{"formula": "rhombohedral TiBaO3", "case": "Si interstitial defect (Si_i)", "xc": "DD-RSH-CAM", "remark": "this charge state isn't settled", "nearest-neighbour Si–O distance, charge state +4 [Å]": 1.66, "nearest-neighbour Si–O distance, charge state +2 [Å]": 1.61}
{"formula": "Aurivillius-phase Ta2Bi2SrO9", "sg": "#36", "case": "Si on the Sr site (Si_Sr)", "xc": "DD-RSH-CAM", "nearest-neighbour Si–O distance, charge state +2 [Å]": 1.64, "Δr(Si) from the lattice site, q = +2 [Å]": 1.07, "nearest-neighbour Si–O distance, charge state 0 [Å]": 1.76, "Δr(Si) from the lattice site, q = 0 [Å]": 0.82}
{"formula": "rhombohedral YOF", "sg": "R-3m", "case": "interstitial Si", "xc": "DD-RSH-CAM", "remark": "this charge state isn't settled", "nearest-neighbour Si–O distance, charge state -4 [Å]": 1.74}